Calculated properties

natroxalate (NaCO₂), +1% uniaxial deformation along [010]
functional: PET-OMAD-S (machine-learned potential)
elastic strain energy: 0.273 meV per atom
tension-positive uniaxial stress: 0.758 GPa

TiTa$_{3}$Co$_{8}$ intermetallic (P3m1), uniaxial strain ∥ [0001]: +1.5%, transverse dimensions constant
functional: EAM (force field)
elastic strain energy: 2.543 meV per atom
tension-positive uniaxial stress: 4.099 GPa

CdI2-type MgBr$_{2}$
functional: SevenNet-0+D3(BJ) (machine-learned potential)
B$_{0}$: 17 GPa

GeSc4Te7 (P-3m1), +1.6% biaxial strain in the (0001) plane, other dimensions held
functional: LAK
hole conductivity effective mass (directional harmonic mean): 0.466 mₑ